Calculated properties

Crystal; Space group; Theory; Result
Cs2RbGdF6; Fm-3m; HSE06; calculated least direct gap 7.83 eV
ZrNb3O6; R-3; r²SCAN; "electrons per atom (filled shells, Zr 4d) 1.8; band centre from the valence band top (filled shells, Zr 4d) -5.88 eV; electrons per atom (filled shells, Nb 4d) 3.3; band centre from the valence band top (filled shells, Nb 4d) -2.89 eV; electrons per atom (filled shells, O 2p) 4.9; band centre from the valence band top (filled shells, O 2p) -5.07 eV"